Simulation summary

Calculations on the band of the antisymmetric Mo-F stretch of F bonded to Mo (mixed with the motion of the slab's own bonds; the higher in wavenumber of 2 such; 2 modes per cell) at the reacting site after the step N-MoF5* + NH3 → N-MoF4(NH2)* + HF (earlier: MoF6 binds at N-H and loses F as HF; one surface proton had also moved) on β-Si₃N₄(0001) with NH₂ and NH coverages of 6.0 and 6.0 nm⁻² (simulation cell of 1.5 nm²) with r2SCAN+rVV10 (remark: not checked against measurements; the product may have lower forms; less sure, as it couples to atoms that were held) yield an IR intensity per cell with the field normal to the surface of 75 km/mol.

Calculations on an N atom (bonded to 1 H at 1.02 Å and 2 Si at 1.74 to 1.75 Å; 2.1 Å from the defect's centre; 2.0 Å into the amorphous Si3N4 from the interface at the Ga face (0001) of GaN) at an N vacancy (charge +1; 3.7 Å into the amorphous Si3N4 from the interface at the Ga face (0001) of GaN) in a stack of Si₃N₄ on polar-face GaN with r2SCAN ΔSCF on HSE06 geometries (remark: atoms' shifts narrowly missed their lab check; one small model of the interface; includes a wider rearrangement of the stack; includes this model's interface dipole) yield a N 1s XPS peak shift towards higher binding energy from the mean peak position inside defect-free GaN of 0.91 eV.

Calculations on the gas-phase reaction [Mg(OH)2]2 → 2 Mg(OH)2 with a collision-limit estimate on r2SCAN-D4//PBE0-D3(BJ) (remark: not checked against measurements) yield a log10 k∞ (s⁻¹), upper bound, 200 °C of -12.9, a log10 k∞ (s⁻¹), upper bound, 300 °C of -7.4 and a log10 k∞ (s⁻¹), upper bound, 400 °C of -3.5.

With transition-state theory on r2SCAN+rVV10, we obtain for butanoic acid adsorbed on amorphous SiO2 with 4.1 OH per nm² (1.45 nm² cell) (remark: not checked against measurements; one patch of a glass that a learned potential made; the slab has a lower form) an Arrhenius E_des for intact molecular desorption at 250 °C of 1.23 eV, a log10 of the desorption prefactor of the molecularly adsorbed species in s⁻¹ at 250 °C of 18.6, a log10 of the molecular desorption rate constant in s⁻¹ at 150 °C of 3.9, a log10 of the molecular desorption rate constant in s⁻¹ at 250 °C of 6.7, a log10 of the molecular desorption rate constant in s⁻¹ at 350 °C of 8.6 and a log10 of the molecular desorption rate constant in s⁻¹ at 450 °C of 10.0.

Calculations on the reaction of adsorbed Al(CH₃)₃ with adsorbed MoO₂I₂ to form adsorbed Al(CH₃)₃I and MoO₂I on Mo(110) with harmonic transition-state theory on RPBE//rev-vdW-DF2 (remark: close to its periodic image, so may depend on the cell's size; only an estimate, as no saddle converged) yield a log10 of the forward rate constant in site⁻¹ s⁻¹ at 200 °C and unit coverages of -1.1, a log10 of the forward rate constant in site⁻¹ s⁻¹ at 300 °C and unit coverages of 1.5 and a log10 of the forward rate constant in site⁻¹ s⁻¹ at 400 °C and unit coverages of 3.3.

Calculations on an isolated HfO₂(111) slab of 5 cation planes built from the cubic P-43m phase (HF uptake: 1 per 44 Å² per face) with r2SCAN+rVV10 (remark: not checked against measurements; the film left that phase as it relaxed, and what it became depends on the search) yield a d_1,2 (cation layers numbered from the surface, mean of both surfaces) of 2.922 angstrom and a d_2,3 (cation layers numbered from the surface, mean of both surfaces) of 2.948 angstrom.

Calculations on CF₃CHO* dissociation to CF₃CO* + H* at the (0001) surface of ruthenium with rev-vdW-DF2 (remark: not checked against measurements) yield a surface reaction energy ΔE, each adsorbate in its own cell of -0.34 eV.

Calculations on an In atom (with a share of the trapped electrons; neighbours O at 2.06, 2.42 and 2.43 Å; nearest metal Zn at 3.14 Å; 2.84 Å from the defect) at interstitial H (charge -1; as a hydroxyl; nearest metals In at 2.6 Å, In at 2.7 Å, Ga at 2.8 Å, In at 2.8 Å and In at 3.0 Å) in amorphous InGaZnO₄ generated with a cooling rate of 270 K/ps with HSE06 on r2SCAN geometries (remark: such values missed their lab check, which had only other elements; a learned potential made the glass; metals trap two of the electrons, and in HSE06 such forms are almost never as stable as charge +1; includes a lasting rearrangement of the glass) yield a C_Q (e²qQ/h) of ¹¹⁵In of -572 MHz and a ηQ of 0.17.

With PBEsol on rescaled r2SCAN geometries, we obtain for an unsupported 1.84-nm-thick nanosheet with (111) faces, made of Al (Fm-3m) (8 atomic layers thick, [1-21] transport direction, T = 300 K) (remark: not checked against measurements) a G_ball/W (ΔEF = -0.2 eV) of 29.6 G₀/nm, a G_ball/W (ΔEF = -0.1 eV) of 30.1 G₀/nm, a G_ball/W (ΔEF = +0.1 eV) of 29.6 G₀/nm and a G_ball/W (ΔEF = +0.2 eV) of 29.5 G₀/nm.

Calculations on Ge in place of one Rh atom 5.2 Å below the Rh(110) surface with rev-vdW-DF2 yield a vertical offset of Ge above the highest atoms of the clean substrate of -5.25 angstrom, a Ge displacement from the ideal lattice site of 0.02 angstrom, a d_min(Ge–Rh) of 2.66 angstrom, a net charge on germanium (Bader partitioning) of 0.51 e and a maximum displacement of the host atoms of 0.02 angstrom.

Calculations on the reaction La(acac)* + 2 F* → La vacancy + LaF2(acac)(g) at a top La atom (originally bonded to 9 F) on LaF3(0001) (1.33 nm² cell) with ωB97M-V//r2SCAN+rVV10 (remark: not checked against measurements) yield an etch product desorption energy of 6.09 eV.

With PW6B95-D3(BJ)//ωB97X-D3(BJ), we obtain for the gas-phase insertion Pt(CH3)3Cp + SiH2 → Pt(SiH2CH3)(CH3)2Cp (remark: the same calculation in ωB97M-V missed its lab check on activation energies) an enthalpy of activation at 298 K (singlet pathway, from separated reactants) of -15.9 kJ/mol.